Task: estimate the PBEsol+D3 result for Cd6S5Se in P3m1, trigonal.
Answer: hole mass (harmonic mean over directions) 0.350 m_e